r²SCAN predicts that Y3Sc2InN6 (C2/m) (uniaxial strain ε = +1.2% along [010]) has a calculated bandgap energy of 1.06 eV.